Q: What does r2SCAN meta-GGA give for a neutral O vacancy in BaHo2PdO5 in No. 127 (8k site at (0.36, 0.86, 0.26), O-rich conditions)?
A: The defect formation energy is 3.98 eV.

Q: What does r2SCAN+rVV10 give for a neutral Sb vacancy in ordered Ga0.5Al0.5Sb in No. 160 (3a site (0, 0, 0.63), Sb-rich conditions)?
A: The defect formation energy is 3.58 eV.

Task: estimate the r2SCAN+rVV10 result for a neutral S vacancy in antimony trisulfide (Sb2S3) in No. 12 (4i site at (0.15, 0, 0.17), S-rich conditions).
Answer: defect formation energy 1.52 eV

Q: What does r2SCAN meta-GGA give for a neutral O vacancy in Ti4ON3 in No. 221 (O-rich regime)?
A: The defect formation energy is 4.58 eV.

Task: estimate the r2SCAN meta-GGA result for a neutral B vacancy in rhombohedral boron carbide (Wyckoff site 18h, x = 0.17, y = 0.83, z = 0.14, boron-rich growth).
Answer: defect formation energy 4.66 eV

Q: What does r2SCAN+rVV10 give for a neutral Te vacancy in Cu2SnTe3 in No. 44 (2b position, fractional coordinates (0, 0.5, 0.22), tellurium-rich conditions)?
A: The defect formation energy is 1.31 eV.

Q: What does r2SCAN meta-GGA give for a neutral Zr vacancy in Ba2ZrSnO6 in No. 225 (Zr-rich regime)?
A: The defect formation energy is 16.18 eV.

Task: estimate the r2SCAN meta-GGA result for a neutral Sn vacancy in pyrochlore gadolinium stannate (Sn-rich regime).
Answer: defect formation energy 11.09 eV

Task: estimate the r2SCAN meta-GGA result for a neutral Ti vacancy in TiRu7O16 in Immm (Ti-rich).
Answer: defect formation energy 9.25 eV

Q: What does r2SCAN meta-GGA give for a neutral N vacancy in NbO-type tungsten mononitride (N-rich regime)?
A: The defect formation energy is 3.13 eV.

Task: estimate the r2SCAN meta-GGA result for a neutral Mg vacancy in MgPd5P in P4/mmm (Mg-rich).
Answer: defect formation energy 3.64 eV

Task: estimate the r2SCAN meta-GGA result for a neutral Ge vacancy in CaLaPtGe2 in No. 12 (4i site at (0.5, 0, 0.11), Ge-rich conditions).
Answer: defect formation energy 2.04 eV

Q: What does r2SCAN+rVV10 give for a neutral Ga vacancy in Ga2TeSe2 in I41md (Ga-rich)?
A: The defect formation energy is 2.96 eV.

Q: What does r2SCAN meta-GGA give for a neutral O vacancy in ordered Sr0.8Ca0.2O in No. 87 (2b position, fractional coordinates (0, 0, 0.5), oxygen-rich conditions)?
A: The defect formation energy is 6.90 eV.

Q: What does r2SCAN+rVV10 give for a neutral F vacancy in bismuth pentafluoride (BiF5) in No. 87 (Wyckoff site 8h, x = 0.1, y = 0.3, z = 0, fluorine-rich growth)?
A: The defect formation energy is 1.92 eV.

Task: estimate the r2SCAN meta-GGA result for a neutral Ir vacancy in Y5Ir2O12 in No. 12 (Ir-rich regime).
Answer: defect formation energy 3.17 eV

Q: What does r2SCAN+U give for a neutral vanadium vacancy in TaVO4 in No. 13 (V-rich regime)?
A: The defect formation energy is 5.67 eV.

Task: estimate the r2SCAN+rVV10 result for a neutral Sb vacancy in BaSb2F12 in P-1 (Sb-rich).
Answer: defect formation energy 16.38 eV

Q: What does r2SCAN meta-GGA give for a neutral Ca vacancy in SrCaGe in No. 62 (Ca-rich regime)?
A: The defect formation energy is 2.59 eV.

Q: What does r2SCAN meta-GGA give for a neutral Ag vacancy in chalcopyrite AgGaS2 in I-42d (Ag-rich)?
A: The defect formation energy is 1.03 eV.

Q: What does r2SCAN meta-GGA give for a neutral Ti vacancy in Ti3SnO8 in No. 71 (Wyckoff position 4f at (0.25, 0.5, 0), in the Ti-rich limit)?
A: The defect formation energy is 14.16 eV.

Task: estimate the r2SCAN meta-GGA result for a neutral O vacancy in YScO3 in P63cm (site 4b at 1/3 2/3 0.25, O-rich).
Answer: defect formation energy 6.69 eV

Task: estimate the r2SCAN meta-GGA result for a neutral Ca vacancy in Ca2TiO4 in No. 62 (4a site (0, 0, 0), Ca-rich conditions).
Answer: defect formation energy 10.37 eV

Task: estimate the r2SCAN meta-GGA result for a neutral Pt vacancy in HfMn2Pt9 in P4/mmm (site 1c at 0.5 0.5 0, Pt-rich).
Answer: defect formation energy 1.71 eV